Calculations on NaAsTe2 in R-3m with DFT (PBEsol) yield a volumetric mass density of 5.242 g/cc, an average nearest-neighbor distance of 2.966 angstrom, a lattice parameter a of 4.151 angstrom, a lattice parameter c of 22.48 angstrom and a ⟨d$_{NN}$⟩ (Te site, 6-fold coordination) of 3.050 angstrom.